First-principles data

We ran r2SCAN on rhombohedral LaMgAg₄In₂ intermetallic [R3̄m, #166] and found that its real part of the dielectric function at 633 nm is -6.8 and its imaginary part of the relative permittivity at 633 nm is 13.
We ran r2SCAN on ScPdIn2 [I4/mmm] and found that its real part of the dielectric function at 633 nm is -8.3 and its imaginary part of the relative permittivity at 633 nm is 20.
We ran r2SCAN on tetragonal CoIr₃ intermetallic [P4/mmm, #123] and found that its real part of the dielectric function at 633 nm is -24 and its imaginary part of the relative permittivity at 633 nm is 38.
We ran r2SCAN on Sr2Pt2ZnAl [Ibam] and found that its real part of the dielectric function at 633 nm is -3.7 and its imaginary part of the relative permittivity at 633 nm is 17.